Q: What does r2SCAN give for tetragonal ZnBeSi2N4 [I-4]?
A: The refractive index for light polarized perpendicular to the c axis is 2.151 and the refractive index for light polarized along the c axis is 2.149.

Q: What does HSE06 + spin-orbit coupling give for hole transport in orthorhombic Cu2ZnSiSe2S2 [Fmm2]?
A: The peak thermoelectric power factor per relaxation time at 300 K for a thermopower magnitude of 100 μV/K or more is 15 ×10¹⁰ W/(m K² s).

Q: What does r²SCAN + spin-orbit coupling give for orthorhombic CrPd14As [Amm2]?
A: The μ_orb of Cr (spins ∥ b) is 0.049 Bohr magnetons, the μ_orb of As (spins ∥ b) is 0.002 Bohr magnetons, the mL(Cr) with spins along the c direction is 0.022 Bohr magnetons and the mL(As) with spins along the c direction is 0.002 Bohr magnetons.

Task: estimate the r²SCAN + spin-orbit coupling result for orthorhombic ordered Na0.5Li1.5Si3 [Pnma] (remark: The undoped crystal's own electrons and holes change the coefficient by 10 μV/K or more up to 10¹⁸ per cm³ at 300 K, up to 10¹⁹ at 600 K and up to 10²⁰ at 900 K, and the second set's often at heavier doping and lower temperature too. Those values hang on the gap, and on giving electrons and holes the same relaxation time. r2SCAN usually makes a gap too narrow. HSE06 gives these bands a gap of 0.47 eV).
Answer: intrinsic Seebeck coefficient along the c axis at 900 K 39 μV K⁻¹